HSE06 hybrid DFT gives TlBiF$_8$ (thallium bismuth fluoride) (No. 1) a calculated least direct gap of 3.29 eV. optB86b-vdW gives ZrSe$_4$I (No. 36) a density of 5.11 g/cm³ and a states at Fermi level of 0.378 per eV per atom. a learned potential, harmonic, on a structure that the potential relaxed and DFT didn't predicts that NaAgSc$_2$O$_4$ (sodium silver scandium oxide) (No. 164) has a lowest optical phonon at Γ (negative if imaginary) by a learned potential of 65 cm⁻¹, a highest phonon at Γ without the LO shift by a learned potential of 693 cm⁻¹, a lowest phonon among the waves that double the cell (negative if imaginary) by a learned potential of 21 cm⁻¹, a most imaginary phonon (negative, or 0 if there is none) by a learned potential of 0 cm⁻¹, a top of the phonon spectrum by a learned potential of 732 cm⁻¹ and a mean phonon frequency by a learned potential of 334 cm⁻¹. DFT (PBEsol) predicts that NaAu2 (Fd-3m) has a density of 11.68 g/cm³ and a states at Fermi level of 0.25 per eV per atom.